Calculated properties

HfIr2Cu (P4/mmm) by HSE06 → average volume per atom 14.8 Å3/atom
LiCuInAlTe3S (P1) by HSE06 → highest zone-center phonon frequency of the computed cell 393.0 cm-1, formation energy referenced to the I-4 phases of LiCuInAlTe4 and LiCuInAlS4 21.00 meV per atom
KAgSe (P4/nmm) by PET-MAD-S 1.6 (machine-learned potential) → formation energy from the elements -0.82 eV atom⁻¹
Ru2NiAl3 (P4/mmm), fixed Ru2RhAl3 cell by optB88-vdW → DOS within ~0.2 eV of EF 0.563 states/eV per atom
LiThNSe (R-3m) by MGGAC → average electron effective mass 0.64 m0
Cd2AlBiO6 (R3) by SevenNet-l3i5 (machine-learned potential) → lowest zone-centre optic mode frequency (negative when imaginary) 80.13 cm-1
LiCa2SbO (P4/mmm) by r2SCAN → formation energy from the elements -1.92 eV atom⁻¹
Pb3Sn3S2Se4 (P-3m1), ε_[1-100] = +1.5%, uniaxial by SG4 → average volume per atom 26.3 Å3/atom
NbPt (Pmma) by PET-OMAD-S (machine-learned potential) → average volume per atom 15.9 Å3/atom
ZrWSi (Pnma) by r2SCAN → DOS within ~0.4 eV of EF 0.386 states/eV per atom
PdPtF6 (R-3), ε_[0001] = -1%, uniaxial by PBEsol+DMFT → maximum long-time d-shell magnetic moment in the paramagnetic phase 1.765 μB, maximum equal-time d-shell moment 1.833 μB
Li2CdI4 (P-42m) by PBEsol → calculated energy band gap 2.47 eV